Q: What does DFT-r2SCAN give for missing O atom near the interface of amorphous SiO₂ with amorphous InGaZnO₄, atomistic model 2 (within non-crystalline InGaZnO₄, 3.2 Å from interface no. 1) (remark: one site in one model; shallow levels aren't counted; the defect moves or rebonds away from this site; a lower state of another sort isn't counted; a lower structure may be missing)?
A: The charge state stable throughout the band gap of amorphous InGaZnO₄ is 2 e.

Q: What does DFT-HSE06 give for Ga-site Sn near the a-Al₂O₃/a-InGaZnO₄ interface (within non-crystalline InGaZnO₄, 2.5 Å from interface no. 2) (remark: one site in one model; shallow levels aren't counted)?
A: The charge state stable throughout the band gap of amorphous InGaZnO₄ is 1 e.

Q: What does DFT-r2SCAN give for titanium substituting for gallium together with added hydrogen near the amorphous HfO₂/amorphous InGaZnO₄ interface (within non-crystalline InGaZnO₄, 2.9 Å from interface no. 1) (remark: one site in one model; shallow levels aren't counted)?
A: The charge state stable throughout the band gap of amorphous InGaZnO₄ is 2 e.